r2SCAN predicts that Lu₃AlO₆ in Cmc2₁ has a hole effective mass along the c axis of 0.84 m_e, a hole effective mass along b of 20 m_e and an effective mass of holes in the a direction of 22 m_e.
r2SCAN gives BaZn2Sn2 in P4/nmm an unscreened free-electron (Drude) plasma energy of 4.65 eV, a minimum principal-axis bare plasma energy ħω_p,min of 1.88 eV, an energy of the lowest plasmon mode of 11.46 eV, a percentage of solar radiation absorbed by an opaque slab of 42 %, a VLT (10 nm film) of 18 % and a width of the photon-energy range with hyperbolic dispersion of 0.32 eV.